[r2SCAN+D3(BJ)] GaTeSiAs, 2D sheet, two monolayers in the same orientation, tellurium above tellurium: adhesion energy between the two layers = 0.263 J/m^2